Computed values

MoCp2Cl2 adsorbed on Mo(110) precovered with 5.7 CH3 per nm², 1.75 nm² cell | rev-vdW-DF2 (remark: this method missed its lab check on clean surfaces; an adsorbed state may be short-lived; it may split as it lands) | ΔΔE_ads vs. clean surface (positive = weaker binding): 2.19 eV
Al(CH₃)₃ adsorbed on Rh(111) already carrying 11.9 Al adatoms per square nanometre, 1.01 nm² cell | rev-vdW-DF2 (remark: this method missed its lab check on clean surfaces; an adsorbed state may be short-lived; the search may have missed a lower arrangement of the layer; it binds differently on the clean surface) | ΔΔE_ads vs. clean surface (positive = weaker binding): 1.63 eV
HCOOH on Ir(111) at an initial Cp coverage of 1.9 nm⁻², 1.61 nm² cell | r2SCAN+rVV10//rev-vdW-DF2 (remark: the same calculation in rev-vdW-DF2 missed its lab check on clean surfaces; the layer has a lower arrangement that the search missed; the clean surface's cell may differ in width) | ΔΔE_ads vs. clean surface (positive = weaker binding): 0.14 eV
HCHO on Ru(0001) with 1.3 dmpd nm⁻² preadsorbed, 1.59 nm² cell, dmpd: 2,4-dimethylpentadienyl | r2SCAN+rVV10//rev-vdW-DF2 (remark: the same calculation in rev-vdW-DF2 missed its lab check on clean surfaces; the clean surface's cell may differ in width) | ΔΔE_ads vs. clean surface (positive = weaker binding): -0.07 eV